Computed values

Crystal	Case	Functional	Remark	Reactive adsorption energy from the gas (negative if exothermic) [eV]
SF₄ on H-terminated Si₀.₅Ge₀.₅(100)-(2×1), with one H per dimer atom	coverage 0.82 per nm², reacted: split into SF3 (on Ge) and F (on Si), 1 S-F bond opened	RPBE-D3//r2SCAN+rVV10	not checked against measurements; one random arrangement of the alloy; other products may be lower	-1.74
N,N'-diisopropyl-N'',N''-dimethylguanidine adsorbed on α-cristobalite SiO2(101) with 4.9 single silanols per nm²	coverage 0.61 per nm², reacted: C9H22N3 (with H from the surface, unbound)	rev-vdW-DF2//r2SCAN+rVV10	the same calculation in r2SCAN+rVV10 missed its lab check; other products may be lower	-1.43
adsorption system of NH on hydroxylated Al₂O₃(0001) (α phase), 15.3 bridging OH nm^-2	coverage 0.73 per nm², reacted: NH2 (with H from the surface, on O)	ωB97M-V//r2SCAN+rVV10	not checked against measurements; other products may be lower	-2.14
adsorbed N₂O on bare Mo(110)	coverage 0.89 per nm², reacted: split into N2 (on Mo) and O (on Mo), 1 N-O bond opened	rev-vdW-DF2	the same calculation in r2SCAN+rVV10 missed its lab check; other products may be lower	-6.04